First-principles data

| Compound | Symmetry | Case | Functional | Remark | Result |
|---|---|---|---|---|---|
| ZB InAs | - | In-site Li (Li_In), charge state -2 | PBEsol (partly with r2SCAN force constants) + T-matrix | not checked against measurements; the defect's scattering is probably a little low; a charged defect's resonance can depend on the cell's size; the change in the bonds probably reaches beyond the atoms calculated; the host's gap nearly or wholly closes in this functional | lowest phonon scattering resonance frequency (sharp or broad) from phase-shift analysis 2.2 THz |
| gas-phase protolysis Ti(CH3)2Cp2 + CH3OH → Ti(CH3O)(CH3)2Cp + CpH | - | - | ωB97X-D3(BJ) | - | length of the newly formed Ti–O bond in the first product 1.78 Å; Mayer bond order (MBO) of the newly formed Ti–O bond in the first product 1.04; Hirshfeld charge q(Ti) in the first product 0.45 e; H-C distance (new bond, second product) 1.11 Å; Mayer bond order of the second product's new hydrogen–carbon bond 0.92 |
| a single Sn adatom at an A step (with a square microfacet) of Cu(111) | - | - | GGA-PBEsol | - | relative energy of the lower-edge step site (terrace = 0) -0.895 eV |
| Si(111) capped by a monolayer of Cl, one on each topmost Si | - | etch step (*Si)2SiCl2 + Cl(g) → (*Si)SiCl3 + *Si• (Cl• breaking the Si-Si back bond; once the site has reacted with 1 Cl2), A = 1.15 nm² per surface cell | HSE06-D3(BJ)//r2SCAN+rVV10 with a ωB97M-V cluster correction | r2SCAN+rVV10 missed its lab check on barriers; an adsorbed atom starts beneath the surface; includes the strain of a crowded layer; semilocal DFT tends to lower or remove radicals' barriers | barrier height measured from the adsorbed state 0.57 eV |
| oxygen vacancy in amorphous indium–tungsten–zinc oxide (In:W:Zn atomic ratio 3:1:2) | - | averaged over 3 sites whose O site has 2 In and 1 Zn neighbours, Fermi energy at the CBM, μ taken from ½O₂ | HSE | a learned potential made the glass; not checked against measurements; single trapped electrons weren't searched, and may be lower in hybrids; some of its traps are shallow in r2SCAN, and may ionise in a larger cell; at some sites another trap is over 1 eV lower | energy required to form the defect in charge state 0 2.94 eV |
| Al1 Os1 | Pm3̄m, No. 221 | free-standing (110) slab, 1.91 nm thick,, 9-atomic-layer-thick film | PBEsol + non-self-consistent spin-orbit coupling on rescaled r2SCAN geometries | - | density of states at the Fermi level 0.703 states/(eV atom) |
| monoclinic HfO₂ | - | interstitial H neighboring Hf-site W (Hᵢ–W_Hf), net spin moment: 1 μB for charge +2, 2 μB for charge +1, metastable defect configuration for charge +1 | HISS | the pair isn't bound at some charges; the host also self-traps holes; such barriers missed their lab check, and real ones can be far lower | Marcus hole-capture barrier, q = +1 1.64 eV |
| reactant-side complex (gas-phase ligand exchange, SiF₃CH₃ + Al(CH₃)₃ → SiF₂(CH₃)₂ + Al(CH₃)₂F) | - | singlet state | ωB97X-D3(BJ) | - | S_rel (298 K, 1 bar, separated reactants as zero) -142.4 J/(mol K); sum of Hirshfeld charges on the atoms of the first reactant 0.18 e |
| bimolecular surface reaction of Zn(C₂H₅) and PtF₆ adsorbates to Zn(C₂H₅)F and PtF₅ adsorbates on the (111) face of platinum | - | - | rev-vdW-DF2 | this method puts whole depositions too far uphill | reaction energy with each species adsorbed separately -0.59 eV |
| cluster of 2 Mn atoms on W(110) precovered with 0.5 ML of O at threefold sites in a (2×1) pattern | - | lowest-energy structure found, surface reactions included | RPBE | the same calculation in r2SCAN+rVV10 missed its lab check; it reacts with the surface, and a lower structure may well be missing | energy released per atom when isolated adatoms aggregate into the cluster (positive if exothermic) 0.09 eV; cluster binding energy per atom with respect to atoms in vacuum (> 0 if bound) 2.26 eV |
| Ga-Zn-O in the amorphous phase (Ga:Zn at. ratio 1:5) | - | 11 O atoms (those within 4 Å of the defect) at an O vacancy (charge 0; the missing O was bonded to 1 Ga and 2 Zn; nearest metals Ga at 1.5 Å, Zn at 1.5 Å, Zn at 1.8 Å, Ga at 3.1 Å and Zn at 3.2 Å) | r²SCAN | not checked against measurements; a learned potential made the glass | initial-state contribution to the mean oxygen 1s binding-energy shift from the same atoms in the absence of the defect -0.01 eV |
| S2 W1 | - | primary knock-on sulfur atom, 2H, 3-fold W-coordinated PKA, 150 atoms, T = 0 K, r2SCAN+rVV10 lattice constants, PKA direction [0.8 -1 0.2 -0.14] at 60° to a bond, impact parameter 1.4 Å on the S atom 2.8 Å ahead | r2SCAN molecular dynamics | not checked against measurements; from the kinematics of one head-on collision with a free atom | minimum hydrogen ion kinetic energy to reach the recoil threshold for any stable defect 116 eV; minimum helium ion kinetic energy to reach the recoil threshold for any stable defect 34.7 eV; minimum boron ion kinetic energy to reach the recoil threshold for any stable defect 18.2 eV; minimum fluorine ion kinetic energy to reach the recoil threshold for any stable defect 14.7 eV; minimum argon ion kinetic energy to reach the recoil threshold for any stable defect 13.9 eV; minimum arsenic ion kinetic energy to reach the recoil threshold for any stable defect 16.3 eV |
| Mo(C₆H₆)₂/O₂ process for Mo, Mo(C₆H₆)₂(g) + 12 O₂(g) → Mo(s) + 12 CO₂(g) + 6 H₂(g) | - | - | RPBE//rev-vdW-DF2 | this method missed its lab check, putting depositions too far uphill | reaction energy (electronic) -48.26 eV; ΔG_rxn (200 °C, each gas at 1 bar) -51.63 eV; ΔG_rxn (300 °C, each gas at 1 bar) -52.19 eV; ΔG_rxn (400 °C, each gas at 1 bar) -52.78 eV |
| nitrogen substituting for oxygen near the interface of amorphous HfO₂ on amorphous InGaZn₄O₇ | - | 0.2 Å into the amorphous InGaZn4O7 from interface 2, at a site bonded to 2 Hf + 1 Zn, Fermi level at the VBM of amorphous InGaZn4O7, against N2 molecules and O2 molecules | HSE | one site in one model; includes a wider rearrangement of the stack; not converged with the cell's size; not checked against measurements | formation energy of the +4 charge state -4.29 eV; formation energy of the +3 charge state -2.18 eV |
| Co6 supported on trimethylsilylated α-cristobalite SiO₂(101) with OSiMe3 and OH surface densities of 2.4 and 2.4 nm⁻², respectively | - | putative global minimum, unreacted with the surface | r2SCAN+rVV10 | this method missed its lab check; may include a change of the surface itself; an atom lies within the surface; rests on an intact structure that is metastable against reacting with the surface; the reference is hcp Co, though this method puts fcc lower | formation energy per metal atom (reference: bulk metal) 2.27 eV |
| GeSe₂ in non-crystalline form | - | one CO2 molecule, at the bottleneck in one periodic cell, closest contact 2.99 Å between C of the gas and Se of the glass, opening centred 1.75 Å from the nearest atom of the undisturbed structure | r2SCAN+rVV10 | not checked against measurements; a learned potential made the glass; counted from a lower form of the glass | Ea for permeation (highest transition state on the easiest route through the glass vs. the free gas) 0.88 eV; bottleneck energy of the easiest diffusion path through the glass, relative to the most stable site 1.32 eV; zero-point energy correction to the permeation barrier 0.02 eV |
| reactant complex of the gas-phase abstraction Al(CH3CH(CH3)O)(CH3)2 + CF3 → Al(CH3CH(CH2)O)(CH3)2 + CHF3 | - | multiplicity = 2 | PW6B95-D3(BJ)//ωB97X-D3(BJ) | not checked against measurements | relative enthalpy at 298 K (vs. separated reactants) -15.3 kJ mol⁻¹ |
| reconstructed β-Si₃N₄(0001) surface, free of adsorbates | - | one impact of a neutral 50 eV Ar atom, incidence along the surface normal, lateral distance 1.78 Å to the N atom 0.8 Å below the top and 0.46 Å to the Si atom 1.9 Å below the top, slab temperature 0 K, at peak projectile force | RPBE on r2SCAN geometries | not checked against measurements; one trajectory, not a mean | potential energy with respect to the substrate at rest and the projectile at infinite separation 25.00 eV |
| amorphous InGaZnO₄ with a surface OH density of 6.9 nm⁻² | - | reaction O-H* + ZrCl4 → O-ZrCl3* + HCl (first ligand exchange), lateral cell size 1.16 nm² | rev-vdW-DF2//r2SCAN+rVV10 | not checked against measurements; one patch of a glass that a learned potential made; other bonds change too | net energy change from isolated reactants to isolated products -1.11 eV; ΔE_rxn from separated reactants to products still adsorbed on the surface -1.42 eV; ΔE_des (gaseous product) 0.31 eV |
| non-crystalline In–Ga–Zn oxide with [In]:[Ga]:[Zn] = 5:1:6 | - | O atom (bonded to 2 In and 1 Zn; to 1 In, 1 Ga and 1 Zn without the defect; 2.05 Å from the defect) at an O vacancy with one H 3.2 Å away (charge -1; as H on metal; the missing O was bonded to 1 In, 1 Ga and 1 Zn; the metals nearest to the vacant site are In at 1.7 Å, In at 2.0 Å, In at 2.3 Å, Zn at 2.3 Å and Zn at 3.7 Å) | r²SCAN | not checked against measurements; a learned potential made the glass; the structure isn't a minimum in HSE06; metals trap two of the electrons, and in HSE06 such forms are almost never as stable as charge +1; without the cell's charged background, about 0.2 eV higher per unit of positive charge; with the core hole its sign may differ | O 1s binding energy shift in the initial-state approximation, relative to the O mean in the pristine film 0.01 eV; initial-state chemical shift of the O 1s XPS binding energy from the same atom's defect-free value 0.28 eV |
| 4H-SiC | - | Si-site Ti neighboring Si-site Mg (Ti_Si–Mg_Si), 4H polytype, charge -1, spin 1/2, on the quasi-cubic site of Si and the quasi-cubic site of Si, about C1 symmetry, nucleus: Si with 4 C at 1.85 to 1.88 Å, 1.85 Å from the atom with the most spin | DD-PBE0 on HSE06 geometries | - | Voronoi spin population of the atom 0.003 electrons |
| slab model of the tetragonal Hf₀.₅Zr₀.₅O₂ (101) surface (P42/nmc, free-standing, 3 cation layers) | - | Miller indices for a 3.6 × 3.6 × 5.2 Å cell, alternating Hf and Zr planes, relaxed in-plane lattice, areas of the as-cut cell, unpassivated | LDA on r2SCAN+rVV10 geometries | not checked against measurements | γ_surf (mean of both faces) 1.07 J m-2 |
| hexagonal La2O3 | P-3m1 | Si on La's site next to Si on La's site, charge 0, C1 but nearly Cs symmetry, local vibrational mode: the 3rd highest of 6 | RPBE at r2SCAN's lattice | its lab check passed, but had no case like this | ω_harm 798 1/cm |
| sapphire (Al₂O₃) | - | Al-site Zr neighboring Al-site Hf (Zr_Al–Hf_Al), charge state -2 | r²SCAN | such values missed their lab check | initial-state O 1s core-level binding-energy shift relative to the perfect crystal, averaged over 2 atoms 1.7 Å from the defect center -1.64 eV; initial-state O 1s core-level shift ΔEB with respect to the perfect crystal for the atom at 2.5 Å from the defect centre -0.93 eV; initial-state O 1s core-level shift ΔEB with respect to the perfect crystal for the atom at 2.6 Å from the defect centre -1.43 eV; O 1s binding energy shift from the defect-free crystal in the initial-state approximation, for one atom 2.7 Å from the defect centre (lower value of 2 site types at this distance) -1.15 eV; initial-state O 1s core-level binding energy shift relative to the pristine crystal for an atom 2.7 Å from the defect center (higher value of 2 inequivalent site types at that distance) -1.02 eV; initial-state O 1s core-level binding-energy shift relative to the perfect crystal, averaged over 2 atoms 3.1 Å from the defect center -1.15 eV |
| wurtzite ZnO | P63mc | Mg on Zn's site next to Sn on Zn's site, charge +1, spin 1/2, about Cs symmetry, nucleus: O with 4 Zn at 1.96 to 1.99 Å, 3.79 Å from the atom with the most spin | PBEsol on HSE06 geometries | probably depends on the cell's size | ¹⁷O A_iso -17.0 MHz; ¹⁷O anisotropic HFCC A_aniso (A∥ = A_iso + 2A_aniso) -0.59 MHz; oxygen-17 quadrupole coupling constant (QCC) -0.35 MHz; Voronoi spin population of the atom 0.008 electrons |
| Si2 Ti1 | Fddd, No. 70 | random substitution of titanium by tungsten, 9% of Ti sites, equivalent to 2.9 per 100 total lattice sites | GGA-PBEsol | - | mass per unit volume 4.67 g/cm^3; (V − V_perfect)/V_perfect at equal number of lattice sites (uncertainty ≥ 0.5 pp) -0.4 % |
| sp²-bonded a-BN with one extra Co atom | - | net charge +1, mean of per-cell minimum-energy sites | r²SCAN | the glass is a bond-switching model | Bader charge of Co 0.92 e; net spin moment 2 μB |
| vapor-phase oxidative addition (OA) step CuI + CH₃OH → CuH(CH₃O)I | - | - | transition-state theory with Eckart tunneling on ωB97M-V//ωB97X-D3(BJ) | this method missed its lab check on rates; needs a change of spin, so may be far slower; may be far slower at low pressure; a path in another spin may be far faster | log10(k∞/cm³ molecule⁻¹ s⁻¹) at 100 °C on the triplet surface -52.8; log10(k∞/cm³ molecule⁻¹ s⁻¹) at 200 °C on the triplet surface -44.4; log10(k∞/cm³ molecule⁻¹ s⁻¹) at 300 °C on the triplet surface -38.8; log10(k∞/cm³ molecule⁻¹ s⁻¹) at 400 °C on the triplet surface -34.8 |
| non-crystalline In–Ga–Zn oxide with [In]:[Ga]:[Zn] = 1:2:1 | - | O atom (bonded to 1 In and 2 Ga; to 1 In, 2 Ga and 1 Zn without the defect; 2.33 Å from the defect) at an O vacancy (charge 0; the missing O was bonded to 1 In and 2 Ga; nearest metals Ga at 1.4 Å, Ga at 1.5 Å, In at 3.3 Å, In at 3.4 Å and Ga at 3.5 Å) | LAK on r2SCAN geometries | such values missed their lab check; a learned potential made the glass; includes a lasting rearrangement of the glass | NQCC C_Q for ¹⁷O -3.12 MHz |
| non-crystalline In–Ga–Zn oxide with [In]:[Ga]:[Zn] = 3:1:1 | - | O atom (bonded to 1 In, 1 Ga and 1 Zn; 2.90 Å from the defect) at interstitial H (charge -1; as a hydroxyl; nearest metals Zn at 2.6 Å, In at 2.9 Å, In at 2.9 Å, Ga at 3.0 Å and In at 3.1 Å) | HSE06 on r2SCAN geometries | such values missed their lab check; a learned potential made the glass; it may ionize in a larger cell; metals trap two of the electrons, and in HSE06 such forms are almost never as stable as charge +1 | NQCC C_Q for ¹⁷O 3.24 MHz |
| wurtzite AlN | P6₃mc, No. 186 | Al-site K (K_Al) | DD-RSH-CAM | - | shortest K–N bond length, q = 0 2.30 Å; K dopant offset from the lattice site at q = 0 0.16 Å |
| TiO₂(101) (anatase, clean surface) | - | surface O atom (bonded to 2 Ti, and to Si of the adsorbate; 0.1 Å above the adsorbate-free surface's top heavy atom) beside reacted SiH2Cl2 (split into ClH2Si (on O and Ti) and Cl (on Ti)), surface coverage 0.86 nm⁻² | r2SCAN on r2SCAN+rVV10 geometries | other products may be lower | Bader charge on O in the ground state -1.46 e; final-state partial charge on O from Bader analysis, including the charge of the core hole -0.88 e |